Computed values

Within r²SCAN+rVV10, a substrate-free HfO₂ film with a thickness of 6 cation layers, cut parallel to the (111) plane of the polar Pca21 crystal (polar axis c, with 1 × (OH⁻ added on the positive face and H⁺ added on the negative face), doped with 2 Gd for Hf and 1 O vacancy per 45 Å² cell, dopants in the middle layers) (remark: not checked against measurements; the doped film is only metastable) is found to have a solution energy (taking up bixbyite Gd2O3 and giving off monoclinic HfO2) of 0.307 eV per Gd.